Calculated properties

With r²SCAN+U+rVV10 shifted to the HSE06 gap, we obtain for monoclinic potassium sodium iron chloride K₃NaFeCl₆ (No. 12) a direct-transition absorption onset at α = 1 × 10⁴ cm⁻¹ of 5.27 eV, a calculated optical absorption onset relative to Eg of 1.39 eV, a direct-transition absorption onset at α = 10 × 10⁴ cm⁻¹ of 5.32 eV, an absorption coefficient at 589 nm from direct transitions of 0.00 per μm and an ideal solar cell efficiency for a 0.5 μm thick absorber with direct absorption only of 0.0 %.